crystal  system  theory  activation energy from the adsorbed reactant [eV]
*SiHOC(CF3)(CHC(CF3)(O)) dissociation to *hfac + *SiH on Rh(100)  hfac: hexafluoroacetylacetonate  RPBE//rev-vdW-DF2  0.22